Computed values

| crystal | symmetry | method | remark | result | experiment |
|---|---|---|---|---|---|
| CuBeGaTe₃ | C222₁ | HSE06 | - | computed minimum direct energy gap 1.74 eV; density 5.64 g/cm3; energy relative to competing phases 20 meV/atom | - |
| weberite-type Sm₃NbO₇ | C222₁ | HSE06 | 4f levels left out | computed minimum direct energy gap 4.61 eV | - |
| NaAs₄O₆Br | P6/mmm | HSE06 | - | computed minimum direct energy gap 4.54 eV | - |
| InGeTe₃ | R3̄ | HSE06 | - | computed minimum direct energy gap 1.11 eV | - |
| CaBe₂P₂ | P3̄m1 | HSE06 | - | computed minimum direct energy gap 2.18 eV | - |
| CsBi2CuS4 | Cmc21 | HSE06 | - | computed minimum direct energy gap 1.27 eV | - |
| CsLa(CN₂)₂ | R3̄m | HSE06 | - | computed minimum direct energy gap 4.16 eV | - |
| InGaHfS₅ | P3̄m1 | HSE06 | - | computed minimum direct energy gap 1.59 eV | - |
| WTeBr₄ | I4 | HSE06 | - | computed minimum direct energy gap 1.82 eV | - |
| TlGaCl₄ (thallium(I) tetrachlorogallate) | I4₁/a | HSE06 | - | computed minimum direct energy gap 5.30 eV | - |
| LiCa₃NbN₄ | C2/c | HSE06 | - | computed minimum direct energy gap 2.35 eV | - |
| In₂IBr | Amm2 | HSE06 | - | computed minimum direct energy gap 1.58 eV | - |
| NaSnP | P6₃mc | HSE06 | - | computed minimum direct energy gap 1.74 eV | - |
| InSbO₄ (indium antimonate) | Cmmm | HSE06 | - | computed minimum direct energy gap 2.49 eV | - |
| Na₃NbSeS₃ | R3m | HSE06 | - | computed minimum direct energy gap 2.58 eV | - |
| Mg₇TaO₅N₃ | P4mm | HSE06 | - | computed minimum direct energy gap 2.07 eV; computed SOC-corrected band gap 1.96 eV | - |
| KLiAl₂Sb₂ | P6̄m2 | HSE06 | - | computed minimum direct energy gap 1.37 eV | - |
| Cs₃Au₃Bi₂ | R3̄m | r²SCAN+rVV10 | - | computed minimum direct energy gap 1.48 eV | - |
| LiZn₂GaO₄ | Pmn2₁ | HSE06 | - | computed minimum direct energy gap 3.71 eV; density 4.95 g/cm3; energy relative to competing phases 0 meV/atom | - |
| BiSF | Pnma | HSE06 | - | computed minimum direct energy gap 2.80 eV | - |
| Li₂W₄O₁₃ | C2 | HSE06 | - | computed minimum direct energy gap 3.57 eV; computed SOC-corrected band gap 3.02 eV | - |
| BaCN₂ (barium carbodiimide) | R3̄m | HSE06 | - | computed minimum direct energy gap 5.06 eV; density 3.60 g/cm3; energy relative to competing phases -491 meV/atom | BaCN2 (orthorhombic, Pn21a or Pnma): density 3.11 g/cm³ (single crystal, X-ray density, X-ray diffraction) |
| K₄B₁₀O₁₅(OH)₄ | C2/c | HSE06 | - | computed minimum direct energy gap 7.01 eV | - |
| ZrRhBi | F-43m | HSE06 | - | computed minimum direct energy gap 1.82 eV | - |